Computed values

| Formula | Symmetry | Case | Theory | Remark | Energy of formation [eV] |
|---|---|---|---|---|---|
| Ca2ZrPd9 | P4/mmm | neutral vacancy on the Ca sublattice, 24-atom cell, from the pure elements | r2SCAN | - | 3.89 |
| TiMo5PtAl | Pmm2 | neutral vacancy on the Pt sublattice, 32-atom cell, from the pure elements | r²SCAN+D3(BJ)-ATM | - | 4.34 |
| Nb3Pd2 | I4/mmm | neutral B interstitial, 25-atom cell, Pd-rich | HSE06 | doubtful: it includes the strain energy of another functional's geometry | 0.36 |
| Sr3BiS4 | I4/mmm | neutral S vacancy (next to 1 Bi and 5 Sr), 32-atom cell, from the pure elements | PBEsol | doubtful | 2.78 |
| ScRu6P4 | P-6m2 | neutral H interstitial, 33-atom cell, from the pure elements | r²SCAN+SOC | doubtful: it includes the strain energy of another functional's geometry | 0.43 |
| MgCd2HgTe4 | P3m1 | neutral vacancy on the Mg sublattice, 32-atom cell, from the pure elements | PBEsol | - | 3.37 |
| SrAu2Al2 | P4/nmm | neutral vacancy on the Sr sublattice, 40-atom cell, from the pure elements | HSE06 | doubtful: it includes the strain energy of another functional's geometry | 3.39 |
| BaThP2O8 | C2/c | neutral vacancy on the P sublattice, 48-atom cell, from the pure elements | optB86b-vdW | doubtful: it includes the strain energy of another functional's geometry | 12.19 |
| Zr2Sn | Pnma | neutral vacancy on the Zr sublattice (site 1 of 2), 24-atom cell, Zr-rich | r2SCAN | - | 2.27 |
| K2AuSb | Cmcm | neutral Au on the K site, 32-atom cell, from the pure elements | HSE06 | doubtful: it includes the strain energy of another functional's geometry | 0.92 |
| Li7AuN2 | Cmmm | neutral vacancy on the N sublattice, 40-atom cell, from the pure elements | r²SCAN+rVV10 | doubtful | 1.70 |
| In4GaB2As7 | Imm2 | neutral vacancy on the In sublattice (site 1 of 2), 28-atom cell, from the pure elements | HSE06 | doubtful: it includes the strain energy of another functional's geometry | 3.13 |
| BaTi4S8 | R-3m | neutral O interstitial, 26-atom cell, from the pure elements | HSE06 | doubtful: it includes the strain energy of another functional's geometry | -0.66 |
| Ca2HfPt4Ga3 | P-4m2 | neutral Hf on the Pt site (site 2 of 3), 30-atom cell, from the pure elements | HSE06 | doubtful: it includes the strain energy of another functional's geometry | 2.17 |
| SrInBi2 | P4/mmm | neutral O at an interstitial site, 32-atom cell, from the pure elements | GAM | doubtful: it includes the strain energy of another functional's geometry | -0.62 |
| TaNb15 | Cmmm | neutral vacancy on the Nb sublattice (site 3 of 7), 32-atom cell, Nb-rich | r²SCAN+rVV10 | - | 3.09 |